Simulation summary

Formula, Symmetry, Theory, Magnetic moment per atom [Bohr magnetons per atom]
Rb₄Au₃Br, Im-3m, r²SCAN+rVV10, 0.00